Calculated properties

LiTaPtZn in F-43m was studied in RPA@r2SCAN, where its energy of formation equals -0.5 eV per atom. Within LDA, Ca2MnBr6 in R-3 is found to have a calculated band gap of 1.9 eV. ordered Hf0.5Ti0.5O2 in P-421m (-0.5% (001) biaxial strain) was studied in PBEsol, where its strain normal to the (001) plane equals 0.318 %. C4H10N4S2 in P-1 (under an applied pressure of 4 GPa) was studied in r2SCAN+rVV10 (remark: doubtful), where its mean electron mass equals 1.92 electron masses.